Calculations on Ga8P3As3Sb2 in Pm (+3.6% shear strain between [001] and [010]) with GFN1-xTB (tight binding) yield an energy relative to the unstrained structure of 2.210 meV atom⁻¹ and a τ of 0.801 GPa.